r²SCAN+rVV10 predicts that AgAuSiSe3 (Cc, #9) has a bulk modulus of 30 GPa.
r²SCAN+U gives K2Ti4O9 (P21/m) a bulk modulus of 82 GPa.
r²SCAN gives WRhPt (Imm2) a bulk modulus of 312 GPa.
r²SCAN+U gives Na6Fe3(PO4)4 (P-1) a bulk modulus of 74 GPa.
r²SCAN predicts that TiAlB4 (P6/mmm) has a bulk modulus of 223 GPa.
GGA-PBEsol predicts that Ti3Ta7 (P2/m) has a bulk modulus of 171 GPa.
r²SCAN predicts that Lu3AsSeS (Imm2) has a bulk modulus of 94 GPa.
r²SCAN+rVV10 predicts that CsPbP (P6_3mc, #186) has a bulk modulus of 26 GPa.
r²SCAN predicts that LiMgTa2HO4 (P-6c2, #188) has a bulk modulus of 146 GPa.
r²SCAN gives Cs4CdGa12Sb6P4 (Cm) a bulk modulus of 50 GPa.
GGA-PBEsol predicts that SrCaAlSi2 (Pnma) has a bulk modulus of 58 GPa.
r²SCAN predicts that RbBaSr3MgSbTe4 (P4/nmm, #129) has a bulk modulus of 26 GPa.
r²SCAN gives V2RuSi (Ama2, #40) a bulk modulus of 246 GPa.
r²SCAN predicts that Ca4GaSe3 (Cmcm, #63) has a bulk modulus of 49 GPa.
r²SCAN predicts that SrCdZnSb2 (P3m1, #156) has a bulk modulus of 44 GPa.
r²SCAN predicts that CuBe2 (I4/mmm, #139) has a bulk modulus of 146 GPa.